According to r²SCAN+rVV10, Sm-substituted m-phase Hf₀.₅Zr₀.₅O₂ (P21/c) with a Sm cation fraction of 18.8% and a compensating O-vacancy fraction of 4.69% (stress-free, Hf₁₃Zr₁₃Sm₆O₆₁ SQS supercell, one configuration) has an effective coordination number of O of 3.3 and an average first-shell bond length of O of 2.150 Å. At the DFT (PBEsol) level, Zr-doped wurtzite AlN with Zr on 6.25% of cation sites and charge-compensating vacancies on 2.08% of cation sites ((0001) film, in-plane biaxial strain 0%, a single quasi-random Al₄₄Zr₃N₄₈ configuration) (remark: not checked against measurements) shows an open-circuit LA velocity along c, vL^D of 9.84 km/s.